Crystal  Space group  Method  ΔH$_{f}$ [eV per atom]
K2NiF4-type Sr$_{2}$HfO$_{4}$  -  r²SCAN  -3.43
MnTaO2N  Cc  r²SCAN  -2.05